DFT results

Formula	System	Theory	Remark	E_sol per Be (wurtzite BeO → monoclinic HfO2) [eV per Be]	Δ(ΔE_vac) on doping (higher minus lower vacuum-level face of the undoped film) [eV]
a free-standing (001) film of 6 cation layers cut from monoclinic (P21/c) Hf0.5Zr0.5O2	Hf and Zr in alternate planes, 2×1 cell, bare, doped with 1 Be for Hf and 1 O vacancy per 53 Å² cell, dopants in the outermost cation layer at the face with the lower vacuum level before doping	LDA on r2SCAN+rVV10 geometries	not checked against measurements	0.450	0.22